Computed values

Task: estimate the HSE06 result for Lu2Co3NiSi4 (Ibam) (Ibam order with 50% unlike pairs).
Answer: calculated energy band gap 0.00 eV

Task: estimate the PET-OMat-S (machine-learned potential) result for hexagonal ordered Hf0.5Zr1.5PbAs (P-6m2).
Answer: bulk elastic modulus 92 GPa

Q: What does MACE-MPA-0 (machine-learned potential) give for rhombohedral Pb2SrSb2 (R-3m) (remark: without LO-TO splitting)?
A: The highest optical phonon frequency at Γ is 128 cm⁻¹.

Q: What does PBEsol+DMFT give for trigonal GaAl2Fe9 (P-3m1)?
A: The maximum dynamically screened moment of a d shell in the paramagnetic state is 1.731 Bohr magnetons and the maximum equal-time d-shell moment is 2.297 Bohr magnetons.

Task: estimate the MS2 result for monoclinic VZnPO6 (Cm) (remark: doubtful: it includes the strain energy of another functional's geometry).
Answer: enthalpy of formation -1.91 eV per atom

Task: estimate the HSE12 result for trigonal ordered Hf0.5Zr0.5S1.75Se0.25 (P3m1) (+1% uniaxial deformation along [0001]).
Answer: calculated min. direct gap 2.143 eV

Q: What does SOGGA give for triclinic C22H24S2 (P-1) (pressure: 3 GPa)?
A: The electron band mass is 3.83 m₀.

Task: estimate the GLLB-SC result for PbHfS3 (R-3) (+2.25% shear strain between [11-20] and [0001]).
Answer: calculated min. direct gap 2.753 eV